Computed values

1. Hg5Cl4 [C2/m]: r2SCAN+rVV10 formation enthalpy -0.6 eV per atom
2. monoclinic antimony triiodide [#12]: DFT-r2SCAN formation enthalpy -0.4 eV per atom [measured: SbI3 (R-3): formation enthalpy = -24 kcal/mol, or -0.26 eV/atom (298 K)]
3. full-Heusler Fe<sub>2</sub>GaV: DFT-r2SCAN formation enthalpy -0.2 eV per atom
4. RhHgCd [I4/mmm]: DFT-r2SCAN formation enthalpy 0.0 eV per atom
5. trigonal Li<sub>2</sub>P<sub>2</sub>Th [#164]: r2SCAN+rVV10 formation enthalpy -1.2 eV per atom
6. monoclinic sodium hydrogen selenide [#11]: DFT-r2SCAN formation enthalpy -0.7 eV per atom [measured: NaHSe (phase not stated): formation enthalpy = -27.8 kcal/mol, or -0.402 eV/atom (298 K)]
7. cubic F<sub>3</sub>KO<sub>9</sub>Ta<sub>4</sub> [#198]: DFT-PBEsol formation enthalpy -3.0 eV per atom
8. trigonal AcCs<sub>2</sub>O<sub>4</sub>Y [#156]: DFT-PBEsol formation enthalpy -2.6 eV per atom
9. monoclinic AsO<sub>4</sub>P [#4]: DFT-r2SCAN formation enthalpy -1.9 eV per atom
10. half-Heusler HfPtSn: r2SCAN+rVV10 formation enthalpy -1.1 eV per atom
11. rhombohedral C<sub>2</sub>N<sub>2</sub>NbZr<sub>3</sub> [#166]: DFT-r2SCAN formation enthalpy -1.4 eV per atom
12. tetragonal Rb<sub>5</sub>S<sub>4</sub>Tl [#111]: DFT-r2SCAN formation enthalpy -0.8 eV per atom
13. orthorhombic B<sub>3</sub>O<sub>8</sub>ScSi [#33]: DFT-r2SCAN formation enthalpy -2.9 eV per atom
14. rhombohedral B<sub>2</sub>Hf<sub>3</sub>N<sub>2</sub> [#166]: DFT-r2SCAN formation enthalpy -1.5 eV per atom
15. monoclinic lithium tetrafluoroaurate [#12]: DFT-r2SCAN formation enthalpy -1.9 eV per atom
16. hexagonal iron monoboride [#187]: DFT-r2SCAN formation enthalpy 0.1 eV per atom [measured: FeB (Pnma): formation enthalpy = -71.13 kJ/mol, or -0.3686 eV/atom (298 K)]
17. tetragonal Cl<sub>4</sub>I<sub>2</sub>K<sub>2</sub>Te [#87]: r2SCAN+rVV10 formation enthalpy -1.3 eV per atom
18. tetragonal B<sub>2</sub>GeMg<sub>2</sub>Rh<sub>5</sub> [#127]: DFT-r2SCAN formation enthalpy -0.7 eV per atom
19. rhombohedral Ir<sub>6</sub>Mg [#148]: DFT-r2SCAN formation enthalpy -0.1 eV per atom
20. tetragonal COY<sub>2</sub> [#141]: DFT-r2SCAN formation enthalpy -2.0 eV per atom
21. FrUTaO6 [P4122]: DFT-r2SCAN formation enthalpy -3.1 eV per atom
22. rhombohedral AgLuS<sub>2</sub> [#166]: r2SCAN+rVV10 formation enthalpy -1.5 eV per atom
23. cubic TaTc [#221]: DFT-r2SCAN formation enthalpy -0.6 eV per atom
24. hexagonal AsLi<sub>2</sub>Na [#194]: DFT-r2SCAN formation enthalpy -0.6 eV per atom
25. cubic H<sub>6</sub>InRb<sub>2</sub>Rh [#225]: DFT-r2SCAN formation enthalpy -0.2 eV per atom
26. NaUO3F [R3m]: r2SCAN+rVV10 formation enthalpy -3.2 eV per atom
27. monoclinic BeBr<sub>3</sub>Na [#15]: r2SCAN+rVV10 formation enthalpy -1.4 eV per atom
28. tetragonal AsLiTc [#129]: DFT-r2SCAN formation enthalpy -0.5 eV per atom
29. tetragonal ordered Zr<sub>1.5</sub>Ti<sub>0.5</sub>Sb [#115]: DFT-r2SCAN formation enthalpy -0.7 eV per atom
30. Fe2CrSi [Fm-3m]: DFT-PBE formation enthalpy -0.3 eV per atom
31. orthorhombic GaNOZn [#31]: r2SCAN+rVV10 formation enthalpy -1.2 eV per atom
32. RhPd4InSe [P4/mmm]: DFT-PBEsol formation enthalpy -0.3 eV per atom